HSE06+D3 predicts that methane (No. 15) (P = 6 GPa) (remark: without LO-TO splitting) has an ω_max(Γ) of 3249 1/cm. PBEsol predicts that ordered ZnS0.25Se0.5Te0.25 (No. 38) (remark: without LO-TO splitting) has an ω_max(Γ) of 282 1/cm. r2SCAN gives Ca4Ag3AuP4 (No. 44) (remark: without LO-TO splitting) an ω_max(Γ) of 316 1/cm. r2SCAN gives ordered Cd0.6Zn0.4S0.6Se0.4 (No. 160) (remark: without LO-TO splitting) an ω_max(Γ) of 328 1/cm.